Computed values

Formula	Space group	Case	Method	Result
magnesium mercury cadmium selenide MgHg2CdSe4	I-42m	at 300 K	r2SCAN+rVV10	cubic anharmonic force as a percentage of the harmonic force at classical thermal displacements 26; percent 4-phonon contribution to τ⁻¹ of heat-carrying phonons 44; off-diagonal contribution to lattice thermal conductivity in percent 21
platinum phosphide PtP2	Pnnm	at 300 K	r2SCAN meta-GGA	cubic anharmonic force as a percentage of the harmonic force at classical thermal displacements 10; percent 4-phonon contribution to τ⁻¹ of heat-carrying phonons 3; off-diagonal contribution to lattice thermal conductivity in percent 0.00
LuCuS2	Pnma	at 300 K	r2SCAN meta-GGA	cubic anharmonic force as a percentage of the harmonic force at classical thermal displacements 22; percent 4-phonon contribution to τ⁻¹ of heat-carrying phonons 19; off-diagonal contribution to lattice thermal conductivity in percent 9
ordered Hf0.875Zr0.125O2	P1	at 600 K	r2SCAN meta-GGA	cubic anharmonic force as a percentage of the harmonic force at classical thermal displacements 17; percent 4-phonon contribution to τ⁻¹ of heat-carrying phonons 5; off-diagonal contribution to lattice thermal conductivity in percent 19
ordered ZrBr1.5Cl1.5	P-62m	at 300 K	r2SCAN+rVV10	cubic anharmonic force as a percentage of the harmonic force at classical thermal displacements 23; percent 4-phonon contribution to τ⁻¹ of heat-carrying phonons 31; off-diagonal contribution to lattice thermal conductivity in percent 5
CuMnHfS4	Imma	at 300 K	r2SCAN meta-GGA	cubic anharmonic force as a percentage of the harmonic force at classical thermal displacements 21; percent 4-phonon contribution to τ⁻¹ of heat-carrying phonons 11; off-diagonal contribution to lattice thermal conductivity in percent 6
Sr3InCrO6	R-3c	at 300 K	r2SCAN+U	cubic anharmonic force as a percentage of the harmonic force at classical thermal displacements 14; percent 4-phonon contribution to τ⁻¹ of heat-carrying phonons 4; off-diagonal contribution to lattice thermal conductivity in percent 8
CaAsP	Pm	at 300 K	r2SCAN meta-GGA	cubic anharmonic force as a percentage of the harmonic force at classical thermal displacements 20; percent 4-phonon contribution to τ⁻¹ of heat-carrying phonons 5; off-diagonal contribution to lattice thermal conductivity in percent 3
In2TeSe2	I4_1md	at 300 K	r2SCAN+rVV10	cubic anharmonic force as a percentage of the harmonic force at classical thermal displacements 20; percent 4-phonon contribution to τ⁻¹ of heat-carrying phonons 21; off-diagonal contribution to lattice thermal conductivity in percent 5
Cu2HgSnSe2S2	Fmm2	at 300 K	r2SCAN meta-GGA	cubic anharmonic force as a percentage of the harmonic force at classical thermal displacements 24; percent 4-phonon contribution to τ⁻¹ of heat-carrying phonons 33; off-diagonal contribution to lattice thermal conductivity in percent 6
Sr6SeS5	C2/m	at 600 K	r2SCAN+rVV10	cubic anharmonic force as a percentage of the harmonic force at classical thermal displacements 25; percent 4-phonon contribution to τ⁻¹ of heat-carrying phonons 12
double perovskite Ba2ScTaO6	Fm-3m	at 600 K	r2SCAN meta-GGA	cubic anharmonic force as a percentage of the harmonic force at classical thermal displacements 20; percent 4-phonon contribution to τ⁻¹ of heat-carrying phonons 14; off-diagonal contribution to lattice thermal conductivity in percent 13
Eu3GaO6	Cmc21	at 300 K	r2SCAN meta-GGA	cubic anharmonic force as a percentage of the harmonic force at classical thermal displacements 18; percent 4-phonon contribution to τ⁻¹ of heat-carrying phonons 4; off-diagonal contribution to lattice thermal conductivity in percent 6
In3PS3	Pmn21	at 600 K	r2SCAN+rVV10	cubic anharmonic force as a percentage of the harmonic force at classical thermal displacements 27; percent 4-phonon contribution to τ⁻¹ of heat-carrying phonons 42; off-diagonal contribution to lattice thermal conductivity in percent 11
Sc6TeO12	R-3	at 300 K	r2SCAN meta-GGA	cubic anharmonic force as a percentage of the harmonic force at classical thermal displacements 13; percent 4-phonon contribution to τ⁻¹ of heat-carrying phonons 14; off-diagonal contribution to lattice thermal conductivity in percent 10
yttrium silver germanide YAgGe	F-43m	at 300 K	r2SCAN meta-GGA	cubic anharmonic force as a percentage of the harmonic force at classical thermal displacements 16; percent 4-phonon contribution to τ⁻¹ of heat-carrying phonons 12; off-diagonal contribution to lattice thermal conductivity in percent 2